* Re2O5N in P4/mmm, No. 123: r²SCAN total magnetic moment per atom 0.00 μ_B/atom
* tetragonal stannous fluoride: r²SCAN+rVV10 total magnetic moment per atom 0.00 μ_B/atom
* TiTl2O3 in Cmcm, No. 63: r²SCAN+rVV10 total magnetic moment per atom 0.00 μ_B/atom
* RbCsBr5Cl in R3m, No. 160: r²SCAN+rVV10 total magnetic moment per atom 0.00 μ_B/atom
* TlAuRb2 in I4/mmm, No. 139: r²SCAN total magnetic moment per atom 0.00 μ_B/atom
* Ba2ScPaO6 in I4/m: r²SCAN total magnetic moment per atom 0.00 μ_B/atom
* W2Ba3O9 in R-3c, No. 167: r²SCAN total magnetic moment per atom 0.00 μ_B/atom
* BaMgAs2O7 in P-1: r²SCAN+rVV10 total magnetic moment per atom 0.00 μ_B/atom
* AgYb in Pm-3m, No. 221: r²SCAN+rVV10 total magnetic moment per atom 0.00 μ_B/atom
* Ti2PoO6 in P-31m, No. 162: HSE total magnetic moment per atom 0.00 μ_B/atom
* KClF in I4/mmm, No. 139: HSE total magnetic moment per atom 0.00 μ_B/atom
* Ga2MgAs2S4 in P-3m1, No. 164: r²SCAN+rVV10 total magnetic moment per atom 0.00 μ_B/atom
* PtNbP in P-6m2, No. 187: GGA-PBE total magnetic moment per atom 0.00 μ_B/atom
* Zn3Lu2KGe3 in P-6m2, No. 187: r²SCAN total magnetic moment per atom 0.00 μ_B/atom
* AlH6P3O6 in R-3, No. 148: r²SCAN total magnetic moment per atom 0.00 μ_B/atom
* AlLa in Cmcm, No. 63: r²SCAN total magnetic moment per atom 0.00 μ_B/atom
* Sn3TlBa4 in Pmm2, No. 25: r²SCAN total magnetic moment per atom 0.00 μ_B/atom
* Pd2Te4Se3 in R3: r²SCAN+rVV10 total magnetic moment per atom 0.00 μ_B/atom
* MgNaAs in P4/nmm, No. 129: r²SCAN+rVV10 total magnetic moment per atom 0.00 μ_B/atom
* SnPtSe in Pca21, No. 29: r²SCAN total magnetic moment per atom 0.00 μ_B/atom
* ZrRa2Te4 in I4/mmm, No. 139: r²SCAN+rVV10 total magnetic moment per atom 0.00 μ_B/atom
* HfCu2Tl2S4 in C2/m, No. 12: r²SCAN total magnetic moment per atom 0.00 μ_B/atom
* PtPaP in P-6m2, No. 187: r²SCAN total magnetic moment per atom 0.00 μ_B/atom
* GaSr3Na3P4 in P63mc, No. 186: r²SCAN total magnetic moment per atom 0.00 μ_B/atom